| formula | space group | system | functional | result |
|---|---|---|---|---|
| intermetallic La₃Al₂Ga₂ | Immm, #71 | - | HSE | computed band gap 0.00 eV |
| intermetallic Ni₂AuSn (101) | I4/mmm, #139 | 8.8 Å slab | HSE | work function 4.66 eV |